Relaxed structures from a DFT study of an O vacancy near the interface of amorphous Al2O3 on β-Ga2O3(-201)

They can include metastable forms and reference structures, such as a clean host or a free molecule. Learned potentials proposed many of the starting structures, and made any amorphous part.

A periodic cell (Al96Ga120O323, charge +1, net moment 1 μB), relaxed in HSE06:
539
Lattice="10.9108 10.5813 0 -10.2616 10.5813 0 0 0 25.3893" pbc="T T T"
Al 0.461 9.938 0.024
Al 0.786 20.52 0.027
Ga -4.618 8.687 0.115
Ga 5.968 8.688 0.113
Ga 3.672 6.662 0.212
Ga 3.996 17.243 0.216
Ga -0.387 12.838 0.349
Ga -0.712 2.257 0.351
Ga 1.685 4.239 0.435
Ga -2.429 10.729 0.42
Ga 8.159 10.729 0.423
Ga 2.008 14.821 0.434
O 3.371 4.858 0.816
O -5.143 6.947 0.774
O 5.444 6.947 0.77
O 3.694 15.44 0.818
O -2.983 9.081 1.027
O 7.604 9.081 1.027
O 0.986 2.673 1.079
O 0.396 5.518 1.068
O -5.824 9.955 1.106
O 4.761 9.955 1.104
O 1.309 13.255 1.077
O 0.719 16.099 1.071
O -2.196 6.136 1.167
O -0.669 11.051 1.173
O 9.919 11.05 1.176
O -6.378 12.492 1.24
O 4.206 12.492 1.238
O -4.054 14.597 1.157
O 6.53 14.598 1.159
O -1.872 16.716 1.169
O 2.611 7.691 1.289
O -0.1 8.495 1.314
O -8.74 10.428 1.323
O 1.845 10.429 1.317
O -3.611 12.015 1.263
O 6.975 12.016 1.263
O 2.936 18.272 1.295
O 0.225 19.075 1.32
O -1.769 3.386 1.42
O -1.441 13.966 1.422
Ga -4.136 5.891 2.01
Ga -3.811 16.473 2.007
Ga -5.925 14.346 2.078
Ga 4.661 14.346 2.079
Ga 1.037 7.19 2.242
Ga -1.898 8.029 2.18
Ga -7.371 9.279 2.162
Ga 3.214 9.279 2.157
Ga -8.188 12.186 2.231
Ga 2.398 12.186 2.226
Ga 1.362 17.772 2.249
Ga -1.574 18.612 2.184
Ga -5.194 11.376 2.412
Ga 5.391 11.377 2.411
Ga -1.21 4.949 2.477
Ga -2.992 13.483 2.474
Ga 7.593 13.484 2.476
Ga -0.882 15.53 2.476
Ga 0.257 10.111 2.623
Ga 0.581 20.693 2.628
O 4.936 5.315 3.113
O -3.473 7.368 3.144
O 7.114 7.366 3.143
O 5.258 15.898 3.115
O 2.761 3.216 3.156
O 3.083 13.797 3.156
O -0.694 6.717 3.261
O -6.945 10.972 3.302
O 3.639 10.971 3.296
O -4.756 13.108 3.335
O 5.828 13.109 3.333
O -0.37 17.297 3.267
O -2.921 4.639 3.361
O 2.072 6.033 3.43
O -6.301 8.191 3.424
O 4.285 8.19 3.417
O 1.485 8.833 3.405
O -1.334 9.455 3.445
O 9.252 9.456 3.45
O -2.594 15.217 3.363
O 2.396 16.615 3.436
O 1.807 19.416 3.416
O 0.621 1.082 3.484
O -4.136 10.26 3.515
O 6.452 10.26 3.511
O 0.945 11.664 3.478
O -0.067 3.933 3.574
O -1.942 12.353 3.608
O 8.646 12.352 3.605
O 0.258 14.517 3.578
Ga 3.783 6.498 3.946
Ga -4.601 8.538 4.011
Ga 5.984 8.54 4.006
Ga 4.108 17.08 3.953
Ga -0.581 2.269 4.147
Ga 1.657 4.361 4.064
Ga -2.471 10.686 4.149
Ga -0.255 12.85 4.142
Ga 1.984 14.941 4.068
Ga 8.115 10.688 4.153
Ga -0.824 6.878 5.131
Ga -0.498 17.454 5.137
Ga -3.02 4.765 5.207
Ga 1.392 8.947 5.242
Ga -7.057 11.098 5.158
Ga 3.526 11.1 5.151
Ga -4.874 13.225 5.19
Ga 5.71 13.227 5.19
Ga -2.693 15.343 5.206
Ga 1.714 19.531 5.253
O -1.317 5.206 5.729
O 0.856 7.276 5.739
O 3.073 9.431 5.747
O -5.36 11.542 5.731
O 5.223 11.54 5.716
O -0.995 15.784 5.745
O 1.18 17.857 5.749
O -7.512 9.432 5.756
O -3.184 13.663 5.765
O 7.403 13.663 5.754
O 1.505 4.482 5.933
O 3.677 6.599 5.86
O -4.715 8.705 5.901
O 5.872 8.703 5.894
O 1.827 15.064 5.938
O 4.001 17.182 5.866
O -0.705 2.387 5.999
O -4.164 5.955 5.96
O -1.967 8.047 5.961
O 0.222 10.155 5.983
O -2.57 10.834 5.994
O 8.018 10.835 5.997
O -8.182 12.286 5.986
O 2.399 12.289 5.978
O -0.381 12.97 5.995
O -6.021 14.411 5.96
O 4.56 14.414 5.954
O -3.836 16.531 5.965
O -1.638 18.625 5.967
O 0.546 20.738 6.003
Ga 4.858 5.382 6.939
Ga 1.906 6.231 6.95
Ga -6.48 8.349 6.941
Ga 4.106 8.35 6.931
Ga 5.185 15.961 6.94
Ga 0.51 1.134 6.988
Ga 2.687 3.251 6.974
Ga -0.291 4.142 6.984
Ga -3.526 7.487 6.962
Ga 7.059 7.489 6.956
Ga -1.34 9.58 6.98
Ga 9.239 9.587 6.988
Ga -4.32 10.474 6.973
Ga 6.261 10.483 6.968
Ga 0.841 11.707 6.979
Ga -2.138 12.595 6.998
Ga 8.436 12.609 7.012
Ga 3.012 13.831 6.977
Ga 0.04 14.716 6.988
Ga 2.232 16.811 6.958
O 2.533 7.779 7.949
O 0.925 2.905 7.998
O -1.852 3.575 8.01
O 3.11 5.026 7.986
O 0.353 5.661 7.999
O -5.305 7.127 7.977
O 5.281 7.127 7.972
O -3.125 9.234 7.999
O 7.461 9.23 7.991
O -5.864 9.896 7.985
O 4.72 9.892 7.972
O -0.925 11.342 7.981
O 9.643 11.363 8.007
O -3.686 12.018 8.026
O 6.873 12.027 8.002
O 1.244 13.486 8.002
O -1.52 14.128 8.037
O 3.435 15.607 7.989
O 0.675 16.239 8.01
O 2.853 18.365 7.953
O -2.498 6.427 8.227
O -0.309 8.522 8.226
O -8.714 10.65 8.235
O 1.874 10.644 8.224
O -6.528 12.777 8.23
O 4.051 12.774 8.22
O -4.363 14.902 8.226
O 6.221 14.903 8.219
O -2.175 17.003 8.234
O 0.011 19.106 8.235
Ga -3.005 4.761 8.802
Ga -0.802 6.848 8.791
Ga 1.391 8.958 8.768
Ga -7.016 11.09 8.764
Ga 3.571 11.086 8.758
Ga -4.842 13.22 8.775
Ga 5.735 13.227 8.788
Ga -2.673 15.337 8.788
Ga -0.479 17.431 8.792
Ga 1.712 19.543 8.771
Ga 2.982 5.158 9.848
Ga -5.401 7.246 9.838
Ga 5.17 7.26 9.831
Ga 7.35 9.373 9.847
Ga -1.072 11.5 9.836
Ga 0.791 3.047 9.852
Ga -3.237 9.383 9.859
Ga 9.521 11.499 9.86
Ga 1.1 13.631 9.859
Ga 3.318 15.726 9.853
O 0.308 1.362 10.406
O 2.502 3.47 10.397
O 4.682 5.584 10.412
O -3.725 7.705 10.428
O 6.865 7.686 10.409
O -1.542 9.817 10.415
O 9.039 9.814 10.414
O 0.623 11.941 10.406
O 2.801 14.058 10.41
O 5.002 16.169 10.434
O -0.36 4.237 10.642
O -6.58 8.426 10.613
O 4.015 8.434 10.625
O 1.266 9.086 10.631
O 6.192 10.569 10.62
O -7.125 11.228 10.636
O 3.451 11.213 10.622
O 8.366 12.695 10.639
O 1.585 19.672 10.637
O -3.107 4.898 10.672
O 1.839 6.335 10.673
O -0.909 6.991 10.66
O -4.403 10.58 10.654
O -4.866 13.332 10.658
O 5.62 13.352 10.654
O -0.044 14.834 10.671
O -2.765 15.4 10.674
O 2.172 16.927 10.66
O -0.598 17.568 10.67
Ga -5.972 9.947 11.614
Ga 4.646 9.983 11.629
Ga -8.921 10.865 11.628
Ga 1.687 10.852 11.617
Ga 6.806 12.114 11.647
Ga -1.92 3.661 11.657
Ga 0.264 5.766 11.69
Ga -2.692 6.636 11.705
Ga 2.464 7.87 11.666
Ga -0.489 8.731 11.66
Ga -6.777 13.001 11.674
Ga 3.86 12.992 11.654
Ga -4.556 15.113 11.665
Ga 6.025 15.115 11.713
Ga 0.629 16.387 11.679
Ga -2.378 17.274 11.708
Ga 2.786 18.457 11.664
Ga -0.176 19.336 11.664
Ga -3.941 12.075 11.805
Ga -1.539 14.431 11.83
O 0.125 10.287 12.62
O -8.3 12.397 12.638
O 2.305 12.392 12.619
O -6.115 14.537 12.634
O 0.438 20.879 12.627
O -4.264 6.081 12.695
O -2.059 8.189 12.652
O -7.713 9.614 12.665
O 2.88 9.607 12.666
O 5.053 11.755 12.714
O -3.27 13.824 12.711
O 7.25 13.889 12.737
O 4.443 14.546 12.653
O -3.925 16.638 12.674
O -1.736 18.784 12.665
O -0.88 2.588 12.838
O 1.313 4.675 12.85
O -1.463 5.427 12.772
O 0.689 7.539 12.787
O -4.91 8.926 12.841
O 5.692 8.903 12.829
O -2.725 11.039 12.786
O 7.843 11.04 12.841
O -5.576 11.776 12.763
O -0.552 13.147 12.772
O -1.148 16.046 12.809
O 1.007 18.124 12.785
O 3.48 6.835 12.944
O 1.612 15.272 12.864
O 3.787 17.432 12.956
Ga -1.03 11.475 13.345
Ga 0.806 3.013 13.403
Ga -3.218 9.354 13.411
Ga 7.36 9.374 13.428
Ga 9.537 11.493 13.357
Ga 1.151 13.581 13.373
Ga 2.979 5.145 13.454
Ga -5.424 7.276 13.47
Ga 5.173 7.265 13.462
Ga 3.292 15.734 13.461
Al -7.805 9.74 14.439
Al 2.793 9.73 14.437
Al 4.989 11.795 14.52
Al 7.21 13.966 14.538
Al -1.447 5.503 14.596
Al 0.561 7.647 14.605
Al -5.612 11.787 14.58
Al -3.359 13.956 14.55
Al -1.112 16.104 14.643
Al 0.884 18.242 14.608
O -6.15 10.145 14.941
O 4.449 10.154 14.932
O -3.964 12.334 14.97
O 6.615 12.346 14.996
O -1.696 14.466 15.038
O -2.043 3.885 15.07
O 0.19 5.978 15.112
O -8.971 10.837 15.143
O 1.618 10.824 15.137
O 0.523 16.576 15.125
O 0.732 2.92 15.225
O 2.161 8.239 15.161
O -3.321 9.508 15.245
O -1.18 11.56 15.169
O 9.407 11.569 15.19
O 1.045 13.473 15.192
O -4.577 15.11 15.201
O 5.99 15.116 15.211
O 2.482 18.83 15.164
O 2.887 5.041 15.259
O -2.571 6.685 15.315
O -5.24 7.378 15.312
O 5.347 7.374 15.304
O 7.261 9.501 15.264
O 3.201 15.624 15.266
O -2.247 17.273 15.328
O -0.605 8.761 15.403
O -6.745 12.895 15.383
O 3.845 12.893 15.358
O -0.282 19.349 15.404
Al -4.148 6.07 15.919
Al -3.823 16.662 15.928
Al -8.426 12.298 16.026
Al 2.175 12.29 16
Al -2.958 11.265 16.117
Al 7.623 11.269 16.124
Al -6.205 14.486 16.116
Al 4.386 14.48 16.111
Al -0.951 2.745 16.215
Al -5.027 9.057 16.168
Al 5.56 9.062 16.168
Al -0.084 10.36 16.169
Al 10.495 10.367 16.177
Al -0.611 13.32 16.204
Al -2.129 8.294 16.43
Al 8.455 8.316 16.446
Al 1.361 5.166 16.451
Al 1.703 15.76 16.46
Al 2.33 8.323 16.97
O -4.642 10.73 17.03
O -2.302 12.879 17.009
O 8.29 12.856 17.05
Al 2.658 18.91 16.973
O 0.107 1.384 17.123
O 5.956 10.717 17.054
O 0.426 11.962 17.112
O -0.101 4.18 17.187
O 3.944 9.054 17.25
O -1.879 10.23 17.24
O 8.711 10.215 17.242
O 0.236 14.759 17.172
O 1.494 6.795 17.342
O -3.836 8.103 17.339
O 6.744 8.086 17.342
O -6.64 9.053 17.258
O 1.828 17.382 17.349
O 2.66 4.199 17.434
O -3.659 5.259 17.394
O 1.033 9.473 17.447
O 2.99 14.781 17.437
O -3.329 15.837 17.392
O 2.919 11.618 17.54
O 1.356 20.054 17.452
O -7.668 11.615 17.553
O -1.283 7.198 17.707
O -5.167 14.113 17.666
O 5.42 14.106 17.67
O -0.955 17.782 17.71
Al -6.178 10.723 17.915
Al 4.408 10.724 17.914
Al -3.284 13.992 18.076
Al 7.297 13.988 18.086
Al -9.196 11.016 18.295
Al 1.393 11.02 18.285
Al -2.379 5.945 18.365
Al -2.055 16.532 18.367
Al 3.814 4.124 18.735
Al 0.323 7.416 18.697
Al 4.144 14.705 18.736
Al 0.651 18.003 18.7
Al -2.474 11.101 18.837
Al 8.109 11.112 18.834
Al -0.373 4.105 18.919
Al -0.04 14.689 18.908
O -2.125 4.255 18.972
O -1.792 14.837 18.96
Al -3.963 8.266 19.117
Al 6.621 8.269 19.119
O -3.632 12.494 19.145
O 6.947 12.495 19.161
O 0.105 5.746 19.559
O 2.101 7.907 19.618
O 0.435 16.327 19.555
O 2.427 18.49 19.624
O 4.17 5.567 19.67
O -3.109 6.802 19.723
O -5.666 8.342 19.712
O 4.917 8.343 19.71
O -3.044 9.623 19.714
O 7.542 9.627 19.712
O -5.89 11.023 19.66
O 4.685 11.025 19.661
O 4.496 16.149 19.672
O -2.787 17.384 19.725
O 0.456 2.872 19.858
O -0.285 8.585 19.922
O -1.126 11.264 19.899
O 9.461 11.264 19.898
O 0.783 13.455 19.851
O 0.04 19.167 19.926
O -9.103 10.757 19.961
O 1.481 10.758 19.952
O -6.781 13.519 19.997
O 3.804 13.521 20
Al 3.603 7.18 20.123
Al 3.93 17.762 20.125
Al -5.042 12.647 20.272
Al 5.536 12.647 20.278
Al 1.932 3.064 20.819
Al 1.229 9.107 20.841
Al -6.175 9.714 20.795
Al 4.409 9.715 20.793
Al 2.255 13.648 20.817
Al 1.553 19.687 20.849
Al -0.067 1.273 20.912
Al -1.527 9.598 20.876
Al 9.057 9.601 20.874
Al 0.259 11.854 20.908
O -4.456 14.298 20.964
O 6.127 14.298 20.971
Al 5.024 5.297 21.343
Al 0.317 5.814 21.308
Al 5.348 15.879 21.347
Al 0.642 16.397 21.306
Al -2.604 6.491 21.398
Al -2.281 17.074 21.4
O 1.658 4.654 21.666
O 1.982 15.237 21.666
O -1.354 5.23 21.838
O -6.498 6.863 21.806
O 4.088 6.862 21.803
O -7.674 9.425 21.764
O 2.91 9.424 21.761
O -1.029 15.813 21.836
O -1.94 8.025 21.923
O 0.011 10.237 21.92
O -1.616 18.607 21.923
O 0.334 20.818 21.924
O 1.561 1.825 21.957
O 0.901 7.313 22
O -4.853 12.052 21.966
O 5.727 12.051 21.971
O 1.884 12.407 21.953
O 1.225 17.895 22.002
O -4.183 6.239 22.077
O 6.402 6.238 22.077
O -5.049 9.32 22.084
O 5.535 9.319 22.082
O -1.1 2.204 22.245
O -0.775 12.786 22.242
O -2.443 10.534 22.331
O 8.141 10.533 22.332
O 4.282 4.401 22.76
Al -5.106 7.646 22.824
Al 5.479 7.646 22.823
Al -4.105 10.646 22.75
Al 6.479 10.645 22.75
Al -4.66 13.711 22.757
Al 5.925 13.711 22.761
O 4.606 14.986 22.766
Al -1.704 3.73 22.906
Al -1.379 14.312 22.904
Al 2.642 4.757 23.165
Al -1.002 11.224 23.217
Al 9.583 11.223 23.221
Al 2.965 15.339 23.166
O -3.402 3.69 23.492
O -3.078 14.272 23.489
Al -7.485 9.408 23.555
Al 3.1 9.408 23.552
Al 1.729 1.719 23.679
Al 0.974 7.368 23.731
Al -1.963 8.297 23.669
Al 2.052 12.301 23.676
Al 1.297 17.95 23.733
Al -1.639 18.881 23.669
O -3.672 7.971 23.985
O 6.914 7.971 23.984
O 2.05 3.408 24.147
O -7.216 11.112 24.101
O 3.37 11.112 24.098
O 2.372 13.99 24.146
O 2.192 6.13 24.211
O -0.725 7.043 24.24
O -6.323 8.158 24.186
O 4.262 8.158 24.183
O 2.514 16.712 24.214
O -0.402 17.625 24.241
O 1.524 8.948 24.261
O 1.85 19.529 24.264
O 0.233 1.026 24.363
O -0.849 4.149 24.415
O -1.172 9.727 24.405
O 9.415 9.726 24.408
O 0.557 11.607 24.359
O -4.997 12.993 24.403
O 5.589 12.993 24.406
O -0.526 14.731 24.414
O -4.4 10.496 24.502
O 6.185 10.496 24.501
O -2.005 12.252 24.684
O 8.582 12.25 24.686
Al 4.805 11.549 25.143
Al -5.779 11.55 25.144
Al -3.45 13.452 25.142
Al 7.136 13.452 25.146
Al -1.006 5.661 25.298
Al -0.682 16.243 25.299
